formula, space group, case, method, remark, result
a-InGaZnO (In:Ga:Zn = 1:4:1), -, "Zn atom (bonded to 4 O; to 5 O without the defect; 3.23 Å from the defect) at an O vacancy holding one H (charge -1; as H on metal; the missing O was bonded to 3 Ga; nearest metals Ga at 1.8 Å, Ga at 2.0 Å, Ga at 2.3 Å, In at 2.8 Å and Ga at 2.9 Å)", LAK on r²SCAN geometries, "such values missed their lab check; a learned potential made the glass; metals trap two of the electrons, and in HSE06 such forms are almost never as stable as charge +1; includes a lasting rearrangement of the glass", ⁶⁷Zn quadrupole coupling C_Q (eQV_zz/h) 18.3 MHz
orthorhombic Hf₀.₅Zr₀.₅O₂ sandwiched between two TiN(111) electrodes with 5.6 extra O/nm², -, O atom (bonded to 2 Hf at 2.14 to 2.29 Å and 3 Ti at 2.17 to 2.47 Å; 1.5 Å outside the electrode's outer plane that the polarization points towards) in a stack, PBEsol ΔSCF on r²SCAN geometries, atoms' shifts narrowly missed their lab check; one small model of the interface; the oxide has a head-to-head domain wall; the shift's zero is unsure by a few tenths of an eV, O 1s core-level shift relative to the mean binding energy in orthorhombic Hf₀.₅Zr₀.₅O₂ 3 to 5.5 Å from the metal -0.02 eV; initial-state part of the O 1s shift (relative to the mean line 3 to 5.5 Å from the metal in the orthorhombic Hf0.5Zr0.5O2) 0.49 eV; final-state (screening) part of the O 1s shift (relative to the mean line 3 to 5.5 Å from the metal in the orthorhombic Hf0.5Zr0.5O2) -0.51 eV
F-terminated α-Al₂O₃(0001) (15.3 F/nm²), -, "ligand transfer F* + AlCl(CH3)2 → Cl* + AlF(CH3)2, which hands Cl to a top Al atom (originally bonded to 3 O and 3 F), 1.37 nm² supercell", HSE06-D3(BJ)//r²SCAN+rVV10, r2SCAN+rVV10 missed its lab check on barriers; a surface atom is also pulled from its site, E_a from the adsorbed state 1.51 eV; energy of the transition state relative to the isolated reactants 1.01 eV; reverse barrier height referenced to the adsorbed products 0.33 eV
reaction CH₃C(O)CHCCHC* + O* → CH₂C(O)CHCCHC* + OH* on the Ir(111) surface, -, -, RPBE//rev-vdW-DF2, not checked against measurements, reaction energy with each species adsorbed separately 0.40 eV
cluster of 2 Cu atoms on the bare InP(110) surface, -, "lowest-energy structure found, unreacted with the surface", PBEsol, the same calculation in r2SCAN+rVV10 missed its lab check; rests on an intact structure that is metastable against reacting with the surface, formation energy per atom with respect to bulk metal 0.89 eV; cluster binding energy per atom with respect to atoms in vacuum (> 0 if bound) 3.19 eV
SiO₂(101) surface (α-cristobalite) bearing 4.9 OH/nm² as single silanols, -, "reaction O-SiMe3* + InMe3 → O-InMe2* + SiMe4 (inhibitor's displacement; following O-H* + SiMe3(NMe2) → O-SiMe3* + HNMe2; the grafted Si is bonded to one O of the surface), 1.63 nm² supercell", rev-vdW-DF2//r²SCAN+rVV10, not checked against measurements, "E_a from the adsorbed state 2.11 eV; apparent activation energy (TS relative to the separated reactants) 1.34 eV; E_b,rev referenced to the adsorbed products 2.01 eV; overall activation energy, largest rise from any state to a later one, with desorption included 2.11 eV"
clean AlN(101̄0) surface, -, "etch step PF3(g) → F (on 1 Al) + PF2 (on 1 Al and 1 N) (PF3 breaking its P-F bond), cell area 0.93 nm²", r²SCAN+rVV10, not checked against measurements; no saddle was found; the barrier from the intact adsorbed state is unknown, energy barrier measured from the path's initial state 0.00 eV
AlCl3 adsorbed on bare Ta(110), -, "coverage 0.81 per nm², reacted: split into Al (on Ta) and 3 × Cl (on Ta), 3 Al-Cl bonds opened", r²SCAN+rVV10, this method missed its lab check, reactive adsorption energy (against half a free Al2Cl6 molecule) -4.38 eV
O + Zn system (two neutral atoms in free space), -, "state: lowest found, energy reference: free atoms", scalar-relativistic ωB97M-V, not checked against measurements, V(r = 1.5 Å) -0.510 eV; V(r = 1.6 Å) -1.091 eV
solid LaF₃, P-3c1, etch reaction LaF3(s) + 2 HNMe2(g) → LaF(NMe2)2(g) + 2 HF(g), ωB97M-V//r²SCAN+rVV10, only r2SCAN+rVV10 has a lab check's verdict, overall reaction energy per atom removed 7.82 eV
free-standing (001) slab of monoclinic (P21/c) Hf₀.₅Zr₀.₅O₂ with 6 cation layers, -, "alternating Hf and Zr planes, 2 O adsorbed as peroxide on each surface per 27 Å² cell", r²SCAN+rVV10, not checked against measurements, mean bond length of peroxide O bound to 2 cations (at the face with the lower vacuum level) 2.14 Å; mean Bader charge of peroxide O bound to 2 cations (at the face with the lower vacuum level) -0.69 e
gaseous Zr(OEt), -, name: ethoxozirconium, r²SCAN-D4//ωB97X-D3(BJ), -, electronic energy difference E(quartet) − E(doublet) 0.07 eV